Calculations on R-3m Sr3V2O8(01-12) on P42/mnm NiF2(100) with r2SCAN+rVV10 with HSE06 band edges yield a valence band discontinuity ΔE_v (positive if higher in Sr3V2O8) of 0.563 eV and a conduction band discontinuity ΔE_c (positive if higher in Sr3V2O8) of -0.193 eV.

With r2SCAN+rVV10, we obtain for TiN(100) [Fm-3m] grown on CaSe(100) [Fm-3m], coincidence cell 2 a minimum interfacial distance of 2.64 angstrom and an interface dipole Δ of 0.0688 eV.

With a dielectric-dependent hybrid+SOC, we obtain for SrSn0.25Ti0.75O3/LaGaO3 on SrTiO3(001) a valence band discontinuity ΔE_v (positive if higher in SrSn0.25Ti0.75O3) of 0.0226 eV, a calculated band gap of SrSn0.25Ti0.75O3 of 3.81 eV and a calculated band gap of LaGaO3 of 5.78 eV.

Calculations on ZrSe3(001) [P2_1/m] grown on AlInP2(001) [P-4m2] [zincblende (100)] with r2SCAN+rVV10 yield a W_sep of 0.307 J/m², a minimum interfacial distance of 2.70 angstrom and an interface dipole Δ of 0.262 eV.

With r²SCAN, we obtain for KCaAl2F9 (C2221) a total magnetic moment per atom of 0.0 μ_B/atom.

Calculations on Cu2SnTe3(010) [Imm2] grown on NbSe2(0001) [P6_3/mmc] with r2SCAN+rVV10 yield a W_sep of 0.337 J/m², a minimum interfacial distance of 2.53 angstrom and a work function difference (Cu2SnTe3 minus NbSe2) of -1.26 eV.

Calculations on Nb(110) deposited on olivine-structured BeAl2O4(100) with r2SCAN+rVV10 with HSE06 band edges yield a barrier height Φ_Bn of 4.28 eV.

Calculations on Fm-3m Rh(100) on R-3m MgCN2(01-12) with r2SCAN+rVV10 yield a minimum interfacial distance of 2.15 angstrom and an interface dipole Δ of 1.50 eV.

Calculations on Sn(100) deposited on X2 oxyorthosilicate-structured Y2SiO5(001) with r2SCAN+rVV10 with HSE06 band edges yield a barrier height Φ_Bn of 3.26 eV.

Calculations on tetragonal Fe7Al (No. 139) with r²SCAN yield a highest magnetic moment on any atom of 2.70 μ_B, a μ_0M of 2.16 T, an absolute spin polarisation at the Fermi level of 27 % and a ferromagnetic stabilization energy relative to the lowest competing magnetic order of 89 meV per magnetic atom.

With r2SCAN+rVV10 with HSE06 band edges, we obtain for the Ta3B2(100) [P4/mbm]/NdOCl(001) [P4/nmm] interface (remark: this method failed a lab check: a barrier's change between two metals on one substrate; 4f levels left out) a barrier height Φ_Bn of 1.56 eV and a barrier height Φ_Bp of 4.38 eV.

Calculations on single-layer SnSe contacted by Ta(111) with r2SCAN+rVV10 with HSE06 band edges (remark: the sheet didn't stay whole; this method failed a lab check: a barrier's change between two contacts, against spectra) yield a barrier height Φ_Bn of 0.773 eV and a barrier height Φ_Bp of 0.772 eV.

With r²SCAN, we obtain for Al with N in solid solution (600 K) an intergranular segregation free energy of -0.357 eV, a strongest segregation energy of -0.433 eV and a change in crystal volume due to one solute atom of 11.8 Å3.

Calculations on Si2N2O(010) [Cmc2_1] on AgCoO2(0001) [P6_3/mmc] with r2SCAN+rVV10 with HSE06 band edges yield a valence band discontinuity ΔE_v (positive if higher in Si2N2O) of -1.60 eV and a conduction band discontinuity ΔE_c (positive if higher in Si2N2O) of 2.26 eV.

With r2SCAN with HSE06 band edges, we obtain for the Mo3Cr–HfO2 interface (remark: a learned potential made the glass; doubtful) a barrier height Φ_Bp of 3.90 eV.

With r2SCAN+rVV10, we obtain for Co(100) [Fm-3m] grown on GaAs(100) [F-43m] a minimum interfacial distance of 2.31 angstrom and an interface dipole Δ of -1.31 eV.

Calculations on the Au(111) [Fm-3m]/CaWO4(112) [I4_1/a] interface with r2SCAN+rVV10 with HSE06 band edges (remark: this method failed a lab check: a barrier's change between two metals on one substrate) yield a barrier height Φ_Bn of 2.05 eV and a barrier height Φ_Bp of 3.53 eV.

Calculations on the Ga0.1875In0.8125As/Al0.1875In0.8125P heterojunction, pseudomorphic on InP(001) with HSE06+SOC yield a conduction band discontinuity ΔE_c (positive if higher in Al0.1875In0.8125P) of 0.674 eV, a valence band discontinuity ΔE_v (positive if higher in Ga0.1875In0.8125As) of 0.580 eV, a calculated band gap of Ga0.1875In0.8125As of 0.421 eV and a calculated band gap of Al0.1875In0.8125P of 1.68 eV.

With r²SCAN, we obtain for tetragonal ordered Sn0.25Ge0.75 (No. 115) a V/N of 26 Å3/atom.

Calculations on NaErS2(10-14) [R-3m] grown on CuGaS2(110) [I-42d] with r2SCAN+rVV10 yield a W_sep of 0.673 J/m², a minimum interfacial distance of 2.36 angstrom and an interface dipole Δ of -1.63 eV.

Calculations on Cu2GeTe3(010) [Imm2] grown on MgAu(100) [Pm-3m] with r2SCAN+rVV10 yield a W_sep of 1.08 J/m², a minimum interfacial distance of 2.67 angstrom and a work function difference (Cu2GeTe3 minus MgAu) of 1.27 eV.

Calculations on Y on Ge(111) with r2SCAN with HSE06 band edges yield a barrier height Φ_Bn of 0.229 eV and a barrier height Φ_Bp of 0.424 eV.

With r2SCAN+rVV10 with HSE06 band edges, we obtain for the WN(10-10) [P-6m2]/CdCN2(11-20) [R-3m] interface, coincidence cell 3 (remark: this method failed a lab check: a barrier's change between two metals on one substrate) a barrier height Φ_Bn of 1.81 eV and a barrier height Φ_Bp of 1.78 eV.

Calculations on Sn(100) [I4_1/amd] grown on CsAu(110) [Pm-3m] with r2SCAN+rVV10 (remark: this method failed a lab check: work of separation) yield a W_sep of 0.623 J/m².